DFT results

We ran RPBE//r2SCAN+rVV10 on the reaction Mo(cht)(CO)3 → Mo(cht)(CO)2* + CO* (Mo(cht)(CO)3 = tricarbonyl(cycloheptatriene)molybdenum) on bare ruthenium(0001) (surface cell area 1.01 nm²) (remark: not checked against measurements) and found that its energy change of reaction from isolated reactants to adsorbed products is -1.43 eV.
We ran RPBE//rev-vdW-DF2 on the reaction HCO* → CH* + O* on Mo(110) (remark: not checked against measurements) and found that its reaction energy with each species adsorbed separately is -1.83 eV.